compound	symmetry	functional	remark	result
Y₂Cu₃Ga₄Al	P4̄m2	r²SCAN	-	volume-specific absorption cross-section σ_abs/V of a small sphere in H₂O (400–700 nm) 17 μm²/μm³; volume-specific absorption cross-section σ_abs/V of a small sphere in H₂O (700–1350 nm) 7.0 μm²/μm³
barium hexafluoroplatinate	R3̄	r2SCAN shifted to the HSE06 gap	-	direct absorption onset at α = 1 μm⁻¹ 5.03 eV; calculated absorption threshold measured from the band-gap energy 0.11 eV; direct absorption onset at α = 10 μm⁻¹ 7.12 eV; direct absorption coefficient at 589 nm 0.00 per μm; maximum theoretical PV efficiency for a 0.5-micrometer-thick absorber (direct absorption only) 0.0 %
CaPdAl₃	Pnma	r²SCAN	-	volume-specific absorption cross-section σ_abs/V of a small sphere in H₂O (400–700 nm) 16 μm²/μm³; volume-specific absorption cross-section σ_abs/V of a small sphere in H₂O (700–1350 nm) 5.6 μm²/μm³
Ca₂Pt₂Ga₃Ge	Cm	r²SCAN	metallic, and in good metals electrons carry most of the heat	ratio of bulk modulus to shear modulus 1.85; compressional wave velocity 3.99 km s⁻¹; S-wave velocity VS 2.24 km s⁻¹; average sound velocity 2.49 km s⁻¹; θD 278 K; minimum lattice contribution to the thermal conductivity 0.66 W/(m K)